Simulation summary

## orthorhombic Sr5Cd2Sb5F(010) surface (Cmcm), a half-occupied layer of Sb termination above 2 Sr
r2SCAN+rVV10 results
work function φ: 3.43 eV

## InTe (Fm-3m), (110) surface, ending in InTe over InTe
r2SCAN+rVV10 results
perpendicular relaxation of the outermost indium atoms away from the slab's central plane: -0.13 angstrom
perpendicular relaxation of the outermost tellurium atoms away from the slab's central plane: 0.04 angstrom

## tetragonal ordered Sr0.8Ca0.2O (I4/m), Ca vacancy defect (Vac(Ca))
r2SCAN with HSE06 band edges results
ZPL (e⁻ capture at q = -1): 3.73 eV
reorganization energy for electron capture by the q = -1 defect: 0.80 eV
average phonon energy for electron capture in charge state -1: 39 meV
HR factor S, lower limit (e⁻ capture, charge state -1): 20.4
classical nonradiative multiphonon (NMP) barrier for electron capture in charge state -1: 2.67 eV
emission peak energy for radiative electron capture in charge state -1: 2.93 eV

## α-Al2O3 (R-3c), Ge on Al's site next to Zn on Al's site
r²SCAN results
remark: some electrons of Ge_Al–Zn_Al(-4) may be the host's own; Ge_Al–Zn_Al(-4) may not be converged; some electrons of Ge_Al(-3) may be the host's own
E_bind (positive = bound) for (Ge(Al)-Zn(Al))^4- from Ge(Al)^3- + Zn(Al)^-: -0.93 eV